DFT results

Q: What does WC give for the (11-20) surface of Sn3SeTe2 (P-3m1) (8.7 Å film)?
A: The electron affinity is 3.80 eV.

Task: estimate the PBEsol+SOC result for P substituting for Se (site 3 of 4) in a sheet of VPtSe4 (12.5% P).
Answer: electron affinity 4.82 eV

Q: What does r²SCAN give for the (11-20) face of HgBiAs (R3m) (6.0 Å thick film)?
A: The electron affinity is 4.29 eV.

Task: estimate the GGA-PBEsol result for an isolated sheet of SrCdAsI (R-3m) (1 layer thick).
Answer: electron affinity 4.84 eV

Q: What does HSE06 give for the (001) surface of CaO2 (Immm) (13.7 Å film)?
A: The electron affinity is 0.77 eV.

Q: What does PBEsol+D3(BJ) give for the (010) face of Cs2Se (Fdd2) (19.2 Å thick film)?
A: The electron affinity is 0.91 eV.

Task: estimate the vdW-DF3-opt1 result for an isolated sheet of Li2TeCl6 (P-31m) (layer count 3).
Answer: electron affinity 4.51 eV

Task: estimate the r²SCAN result for the (100) face of CaHOF (Pmn21) (8.8 Å thick film).
Answer: electron affinity 0.96 eV